Simulation summary

| compound | space group | method | mean Bader charge (La) [e] | mean Bader charge (Ir) [e] | mean Bader charge (Al) [e] |
|---|---|---|---|---|---|
| La2Ir3Al5 | Ibam | r2SCAN meta-GGA | 1.49 | -3.41 | 1.45 |